First-principles data

Within DFT (PBEsol), AlGa2N2P in Imm2, #44 (remark: doubtful: the gap is so narrow that the bands may be crossed or inverted) is found to have a calculated band gap of 0.10 eV.
Within HSE06 hybrid DFT, LaNiGe3 in Fmm2 is found to have a calculated band gap of 0.00 eV.
Within LDA (VWN)+SOC, CdPt2Zn in P4/mmm, #123 is found to have a calculated band gap of 0.00 eV.
Within DFT-LDA, CGe3Si6 in Imm2, #44 (remark: doubtful: the gap is so narrow that the bands may be crossed or inverted) is found to have a calculated band gap of 0.08 eV.